First-principles data

trivalent silicon defect (neighbors: 2 Ge + 1 Si) near the interface of Si-lattice-matched strained Si0.75Ge0.25(001) with a HfO2-on-SiO2 dielectric, 0.6 Å into the Si0.75Ge0.25 from interface 4, the lower (001) face of Si0.75Ge0.25 against SiO2, total charge +1, reaction: Si-H + H on an anion → bare Si + H2
functional: DFT (r2SCAN)
remark: one path at one site in one model; only H's modes are counted; the same calculation in HSE06 missed its lab check
zero-point energy contribution to the forward reaction barrier for hydrogen (¹H): -0.153 eV
forward-barrier shift from zero-point motion with deuterium: -0.109 eV
ΔZPE of the reverse barrier with hydrogen: 0.009 eV
zero-point energy correction to the reverse barrier for deuterium: 0.007 eV
ZPE(final state) − ZPE(initial state), H isotope: -0.163 eV
ΔZPE of reaction for D: -0.115 eV